Task: estimate the r2SCAN+rVV10 result for the lanthanum palladium telluride La₆PdTe₅ (C2/m).
Answer: states at the Fermi level per eV per atom of its element (La 5d) 0.75, states at the Fermi level per eV per atom of its element (La 4f) 0.094, states at the Fermi level per eV per atom of its element (Pd 4d) 0.060, states at the Fermi level per eV per atom of its element (Te 5s) 0.005 and states at the Fermi level per eV per atom of its element (Te 5p) 0.060